Calculated properties

r²SCAN run on La2PdSiO6 [Pmma] finished: energy of formation = -2.8 eV per atom
r²SCAN run on Ni4Pd4Cu [I4/mmm] (remark: the magnetic order is undecided) finished: net moment = 0.0 μB per atom
r2SCAN+DMFT at 600 K, paramagnetic run on Tc4Sr3O12 [R-3m], double counting: following, bands: r2scan, kelvin: 600 finished: paramagnet's gap by DMFT = 0.0 eV, lasting local moment by DMFT = 1.68 μB, instantaneous local moment by DMFT = 2.27 μB
r2SCAN+rVV10 run on Hf2Si3Bi2 [P21/m] finished: net moment = 0.0 μB per atom